DFT results

pristine Mo(110), surface Mo atom (bonded to 10 Mo, and to Mo of the adsorbate; level with the adsorbate-free surface's top heavy atom) beside reacted Mo(NtBu)2(NMe2)2 (split into C10H24MoN3 (on Mo) and C2H6N (on Mo)), surface concentration Γ = 0.65 nm⁻² by PBEsol ΔSCF on r2SCAN+rVV10 geometries (remark: its lab check passed, but had no case like this; other products may be lower) → Mo 3d5/2 core-electron binding energy (CEBE) from E$_F$ on a scale anchored to one measured line 227.70 eV, XPS chemical shift of Mo 3d5/2 from the substrate component -0.20 eV